Computed values

GGA-PBE predicts that an atomically thin sheet of CrBr3 (remark: doubtful: it includes the strain energy of another functional's geometry) has a formation energy of -0.9 eV/atom.

r²SCAN gives PtRuNi2Si4 (Pm) (remark: doubtful: it includes the strain energy of another functional's geometry) a formation energy of -0.6 eV/atom.

MACE-MPA-0 (machine-learned potential) predicts that CuCl (Fm-3m) has a formation energy of -0.3 eV/atom. In the lab, CuCl (cubic, F-43m) shows a formation enthalpy of -136 kJ/mol (298 K).

DFT-LDA predicts that 6H-SiC (P63mc) (started as P63mc) has a formation energy of -0.3 eV/atom. Measurements on it find a formation enthalpy of -65.2 kJ/mol (6H, 298 K).